## H2 adsorbed on Ru(0001) precovered with 2.9 tmm per nm², 1.02 nm² cell, tmm: trimethylenemethane
RPBE//rev-vdW-DF2 results
remark: the same calculation in rev-vdW-DF2 missed its lab check on clean surfaces; an adsorbed state may be short-lived; it may split as it lands
E_ads − E_ads(clean surface), positive if weaker: 0.37 eV

## NH3 adsorbed on Mo(110) precovered with 1.7 C6H6 per nm², 1.75 nm² cell
RPBE//rev-vdW-DF2 results
remark: the same calculation in rev-vdW-DF2 missed its lab check on clean surfaces; the clean surface's cell may differ in width
E_ads − E_ads(clean surface), positive if weaker: 0.47 eV